First-principles data

Within PBEsol on rescaled r2SCAN geometries, C trapped at a vacancy of Nb in NbN (space group P-6m2) (C next to 1 N, host N displaced off the lattice sites) (remark: not checked against measurements) is found to have a binding energy of interstitial C to the vacancy (positive if they attract, without zero-point energy) of 2.13 eV and a binding energy of interstitial C to the vacancy (positive if they attract, with zero-point energy from r2SCAN) of 2.14 eV.